According to ωB97M-V//r2SCAN+rVV10, the etch step (*O)Si(OH)3 + H2O(g) → *OH + Si(OH)4(g) (H2O breaking the last Si-O back bond, with a neighbouring group of the surface as the proton's relay; once the site has reacted with 1 H2O) on a-SiO2, surface OH number density = 4.1 per nm² (at a site where one Si atom starts bonded to O at 1.61, O at 1.62, O at 1.63, O at 1.64 Å, 1.45 nm² cell) (remark: r2SCAN+rVV10 missed its lab check on barriers; a higher saddle may lie on the way; one patch of a glass that a learned potential made; one site of one small amorphous model; the surface is metastable, as it has a lower form) has an activation barrier (from the adsorbed state) of 1.47 eV and an overall barrier (largest rise from any state to a later one, desorption included) of 1.49 eV.

According to ωB97M-V//r2SCAN+rVV10, the reaction Al(OCH3)3* + 3 H* (on O) → Al vacancy holding 3 H + Al(OCH3)3(g) at a top Al atom (originally bonded to 3 O) on clean α-Al2O3(0001) (1.37 nm² cell) (remark: not checked against measurements) has a desorption energy of the etch product of 7.21 eV.

According to ωB97X-D3(BJ), the reactant complex of the gas-phase insertion Si(CH3)3(N(CH3)2) + GeH2 → CH3GeH2Si(CH3)2N(CH3)CH3 (singlet) has a Si-C distance (bond that the reaction breaks) of 1.86 Å, a Si-C Mayer bond order (bond that the reaction breaks) of 1.19, a Si-Ge distance (bond that the reaction forms) of 3.17 Å, a Si-Ge Mayer bond order (bond that the reaction forms) of 0.04, a Ge-C distance (bond that the reaction forms) of 3.45 Å and a Ge-C Mayer bond order (bond that the reaction forms) of 0.00.

At the r2SCAN with HSE06 band edges level, interstitial Co in InAlP2 (space group P-4m2) (in the growth that favours it most, with chemical potentials relative to the elements of -0.33 eV for Co) (remark: a lower state may be missing; the defect may not keep this charge in a larger cell; an unsure finite-size correction; not checked against measurements) shows a formation energy with Fermi level at valence band top (charge +3) of 1.43 eV.

According to hybrid DFT (HSE06), the Fe–vacancy complex (Fe_Ga–Va_Ga) in α-GaN (in its lowest form at each charge) (remark: the spin is unsure; it may have changed its form; not checked against measurements) has a transition level above the valence band top at -2% biaxial strain in the (001) plane (+1/0) of 0.542 eV.

According to DFT (PBEsol), Sn migration by the vacancy mechanism in zinc-blende GaP (space group F-43m) (path: the lowest for long-range travel, on Ga's site, paired with a vacancy of Ga, charge -2) (remark: a rival form or path lies close; not checked against measurements) has a migration volume (positive if pressure raises the barrier) of 1.1 Å³, a slope of the migration barrier with tensile biaxial strain in the (001) plane (minimum over orientations) of -68 meV/%, a slope of the migration barrier with tensile biaxial strain in the (001) plane (maximum over orientations) of 77 meV/%, a slope of the migration barrier with tensile strain under uniaxial stress along [110] (minimum over orientations) of -35 meV/% and a slope of the migration barrier with tensile strain under uniaxial stress along [110] (maximum over orientations) of 54 meV/%.

At the hybrid DFT (HSE06) level, Si on Hf's site next to W on Hf's site in HfZrO4 (space group Pc) (polar orthorhombic phase, Hf and Zr in alternate (001) planes, charge +1, spin 1/2, about C1 symmetry, nucleus: W with 7 O at 1.87 to 2.36 Å, part of the defect and with the most spin) (remark: transition-metal guests' couplings missed their lab check; the orbital term is left out, and may be large; the isotropic part lacks core polarization; in a test radical the isotropic part was over 25% off the all-electron value) shows an axial ¹⁸³W hyperfine coupling b (A∥ = a + 2b) of -35.8 MHz.

According to harmonic transition-state theory on r2SCAN+rVV10//rev-vdW-DF2, the reaction CoCp(CO)2* → Co(cyclo[CCHCHCHCH])(CO)2* + H* on Co/Si-terminated CoSi(100) precovered with 2.6 N(CH3)2 per nm² (1.56 nm² cell) (remark: the same calculation in rev-vdW-DF2 missed its lab check on clean surfaces' barriers; the energy of spin polarization is rev-vdW-DF2's; an adsorbed state may be short-lived; the slab's lower magnetic state isn't used; may be too fast, as any rise to the separated fragments isn't counted) has a log10 of the forward rate constant in s⁻¹ (200 °C) of 12.7, a log10 of the forward rate constant in s⁻¹ (300 °C) of 12.7 and a log10 of the forward rate constant in s⁻¹ (400 °C) of 12.7.